DFT results

YZr2Al (space group P4/mmm, #123); HSE06; energy of formation: -0.16 eV/atom
CaMg2La (space group Fm-3m); LDA; energy of formation: -0.10 eV/atom
Heusler VFe2Al; r2SCAN; energy of formation: -0.28 eV/atom
HfZrTa2N4 (space group Pmm2, #25); PBEsol; energy of formation: -1.56 eV/atom
Cd5PbS4Se2 (space group P3m1); PBEsol; energy of formation: -0.55 eV/atom
BaZnAsF (space group P4/nmm, #129); PET-MAD-S 1.6 (machine-learned potential); energy of formation: -2.15 eV/atom
BaMgPd2Al2 (space group P-3m1, #164); r²SCAN+SOC; energy of formation: -0.66 eV/atom
BiInSb2Se6 (space group Cm, #8); rVV10; energy of formation: -0.34 eV/atom
LuTiGe (space group P4/nmm, #129); HSE06; energy of formation: -0.76 eV/atom
Pd5PtCu2 (space group I4/mmm, #139); PBEsol; energy of formation: -0.07 eV/atom
CaSiTeO6 (space group P312, #149); r2SCAN; energy of formation: -2.31 eV/atom
Re3S5Se (space group P3m1, #156); r²SCAN+D3(BJ)-ATM; energy of formation: -0.37 eV/atom
MgIn2GeN4 (space group Pm, #6); LDA (remark: doubtful: it includes the strain energy of another functional's geometry); energy of formation: -0.42 eV/atom
TiW3N4 (space group P-6m2); PET-OMAD-S (machine-learned potential); energy of formation: -0.76 eV/atom
Cr3Si-type V3As; r2SCAN; energy of formation: -0.53 eV/atom
Hf2ZrS3Se3 (space group P3m1); r²SCAN+D3(BJ); energy of formation: -1.72 eV/atom
MgTl2Se4 (space group P-42m); LDA; energy of formation: -0.44 eV/atom
Sc3RuCu2 (space group P4/mmm); vdW-DF2; energy of formation: -0.50 eV/atom
Hf2Ti3MoN6 (space group P-3m1, #164); BEEF-vdW; energy of formation: -1.37 eV/atom
ZrZnIn (space group P63/mmc, #194); PBEsol; energy of formation: -0.18 eV/atom
ScNbAs (space group P4/nmm); PET-OMAD-S (machine-learned potential); energy of formation: -0.89 eV/atom
Ge2BiInTe5 (space group Cm, #8); r2SCAN; energy of formation: -0.15 eV/atom
La2S2HF (space group P-6m2, #187); SCAN; energy of formation: -2.67 eV/atom
Ag2TlGaO4 (space group P-3m1); r2SCAN; energy of formation: -0.90 eV/atom
YLuO4 (space group C2/m, #12); PBEsol; energy of formation: -3.03 eV/atom
NbNi2Si3 (space group P-4m2, #115); HSE06; energy of formation: -0.36 eV/atom
Ge3As4 (space group I-43d, #220); SG4; energy of formation: 0.18 eV/atom
Sc2PdAu (space group P4/mmm, #123); r2SCAN; energy of formation: -0.90 eV/atom
Mg2ZrO4 (space group Pbam, #55); SevenNet-l3i5 (machine-learned potential); energy of formation: -2.88 eV/atom
La2FeNiO6 (space group R-3, #148); mBEEF; energy of formation: -2.63 eV/atom
Be2CdS2Se (space group Cmc21, #36); PET-OMat-S (machine-learned potential); energy of formation: -0.84 eV/atom
CdIn4P4Se (space group R3m, #160); r2SCAN; energy of formation: -0.44 eV/atom